DFT results

Task: estimate the r²SCAN result for tetragonal beryllium tungsten nitride Be3WN4 (I-42m, #121).
Answer: magnetic moment 0.00 μB/atom